We ran r2SCAN+rVV10 on N$_2$ on unpassivated NiSi(010) in Pnma notation (short axis = b) (molecularly adsorbed at 0.89 per nm²) (remark: the thin slab distorts; the surface is metastable, as it has a lower form) and found that its substrate deformation energy E$_{def}$,sub is 0.16 eV, its adsorbate contribution to the deformation energy is 0.01 eV, its interaction energy of adsorbate and substrate frozen in their adsorbed geometries is -0.72 eV, its nonlocal correlation contribution to the adsorption energy (dispersion) is -0.12 eV, its ΔZPVE upon adsorption is 0.05 eV and its largest harmonic wavenumber of the adsorbed species is 2277 cm^-1.
When a Zn atom (bonded to 3 O; 2.32 Å from the defect) at an O vacancy holding one H (charge +1; as H on metal; the missing O was bonded to 1 In and 2 Zn; nearest metals In at 1.9 Å, Zn at 2.2 Å, Zn at 2.3 Å, Zn at 3.3 Å and In at 4.1 Å) in amorphous InGaZnO4 of low density (5.24 g/cm³) is calculated with HSE06 on r2SCAN geometries (remark: such values missed their lab check; a learned potential made the glass; includes a lasting rearrangement of the glass), the ⁶⁷Zn quadrupole coupling C_Q (eQV_zz/h) is 49.3 MHz.
We ran r2SCAN+rVV10 on vacancy-compensated Sr-doped Pca2₁ HfO$_2$, Sr on 3.12% of cation sites and vacancies on 1.56% of O sites ((001) film, equibiaxial strain +2%, one SQS realization, cell contents Hf$_{31}$SrO$_{63}$) (remark: not checked against measurements) and found that its mean static dielectric constant at fixed strain is 23.6, its static dielectric constant perpendicular to the film plane at constant strain is 24.3, its average ion-clamped dielectric constant ε$_∞$ is 4.66, its static dielectric constant along the long a axis at fixed strain is 20.4, its static dielectric constant along b at fixed strain is 26.0 and its ε$_{cc}$(0) at fixed strain, c being the polar axis is 24.3.
We ran r2SCAN+rVV10 on charge-compensated Mg-doped tetragonal HfO$_2$ (P42/nmc) with Mg on 3.12% of cation sites and vacancies on 1.56% of O sites (in-plane cell vectors of the polar phase's (001) plane scaled by +1% biaxial strain, own orientation of lowest energy, one special quasi-random Hf$_{31}$MgO$_{63}$ cell) (remark: the tetragonal cell is distorted, and is tetragonal only on average) and found that its effective CN of Mg is 4.5, its mean Mg bond length is 2.046 Å, its effective CN of Hf is 6.4, its mean Hf bond length is 2.127 Å, its effective CN of O is 3.3 and its mean O bond length is 2.127 Å.
We ran r2SCAN + harmonic transition-state theory on fluorine diffusing interstitially in copper dialuminide (CuAl$_2$) (space group I4/mcm) (along [001], the fastest diffusion direction, p(HF) = p(H$_2$) = 1 bar, assuming a dilute solution and no compound formation) (remark: not checked against measurements) and found that its common logarithm of the permeability coefficient in atoms per metre per second at 800 °C is 18.5.
We ran r2SCAN meta-GGA on Al_In + H near the a-Al$_2$O$_3$/bixbyite-In$_2$O$_3$(001) interface (1.1 Å past interface 1 into the bixbyite In$_2$O$_3$) (remark: one site in one model; not checked against measurements) and found that its energy gain on capture of a free H atom (positive if bound) without change of the charge state +1 is 5.07 eV, its energy gained by binding a free H atom with the Fermi level at the top of the valence band of bixbyite In$_2$O$_3$ is 5.07 eV, its H binding energy relative to the gas-phase atom (positive when bound, E$_F$ midway between the VBM and CBM of bixbyite In$_2$O$_3$) is 4.44 eV and its H binding energy E$_b$ (free-atom reference, positive if bound, E$_F$ at the bixbyite In$_2$O$_3$ CBM) is 3.60 eV.
When a substitutional chromium dopant in aluminium (Al) is calculated with r2SCAN meta-GGA, the on-site magnetic moment of the solute is 3.0 Bohr magnetons and the change in total magnetic moment due to the defect is 3.2 Bohr magnetons.
When gaseous Si(OtBu) (name: (tert-butoxo)silicon) is calculated with ωB97M-V without VV10//ωB97X-D3(BJ), the permanent dipole moment (PDM) is 2.05 D.
We ran rev-vdW-DF2//r2SCAN+rVV10 on the etch step (*O)SiF3 + HCl(g) → *OH + SiClF3(g) (HCl breaking the last Si-O back bond; once the site has reacted with 1 HF) on α-quartz SiO$_2$(0001) at a coverage of 9.7 F nm⁻² (1.44 nm² surface cell) (remark: r2SCAN+rVV10 missed its lab check on barriers; a higher saddle may lie on the way) and found that its barrier height ΔE‡ above the adsorbed pre-reaction complex is 1.54 eV, its transition state energy E$_{TS}$ referenced to the free reactants is 1.36 eV, its reverse activation energy relative to the adsorbed products is 1.42 eV and its overall activation energy (maximum energy rise from any state to any later state, desorption included) is 1.54 eV.
When an Al atom (bonded to 5 O at 1.94 to 2.08 Å and 1 N at 2.04 Å; 2.3 Å into the amorphous Al2O3 from the electrode's outer plane) in a stack of a-Al$_2$O$_3$ between two TiN(001) contacts is calculated with r2SCAN ΔSCF (remark: atoms' shifts narrowly missed their lab check; one small model of the interface; the stack has a lower, rebuilt form; the oxide's binding energies are probably too high), the BE(Al 2p) from the Fermi level after calibration against a single measured line is 76.17 eV.
We ran ωB97M-V/SMD//B3LYP-D4 on the splitting of Si(OH)$_3$-OH at its Si-O bond by H$_2$PO$_4$⁻ dissolved in water (associative attack at 1 molar etchant, with 3 more water molecules included explicitly) (remark: this method missed its lab check) and found that its Gibbs free energy barrier at 25 °C (largest rise from the reactants or any preceding minimum) is 58.6 kJ/mol, its decadic logarithm of the Eyring–Polanyi rate per bond in s⁻¹ at 25 °C with etchant at 1 mol dm⁻³ is 2.5 and its log10 of the bimolecular Eyring rate constant per bond (L mol⁻¹ s⁻¹, 25 °C, dilute limit) is 2.5.
When the reaction C4H9S* + NH3 → BuSH + NH2* at a full inhibitor layer of butanethiol (bound by BuSH → C4H9S* + ½ H2; 6.1 per nm²) on bare Cu(111) slab (1.48 nm² supercell) is calculated with rev-vdW-DF2//r2SCAN+rVV10 (remark: r2SCAN+rVV10 missed its lab check on layers' densities and losses; a higher saddle may lie on the way), the ΔE$_{TS}$ (vs. separated reactants) is 1.52 eV.